When orthorhombic Mg$_3$FeSi$_2$O$_8$ [Pmc2$_1$] is calculated with WC, the computed E$_g$ is 0.27 eV.

We ran WC on the (11$\bar{2}$0) surface plane of hexagonal MgSnN$_2$ [P$\bar{6}$m2] (7.5 Å thick film) and found that its surface formation energy is 1.14 J/m^2.

We ran r2SCAN on Au substituting for Pt in K2PtC2 [P-3m1] (1 in 6) (remark: doubtful) and found that its substitution energy is 1.04 eV.

When the (001) surface plane of monoclinic GeSiN$_2$O [P2$_1$] (9.6 Å thick film) is calculated with r2SCAN, the conduction band minimum below the vacuum level is 3.56 eV.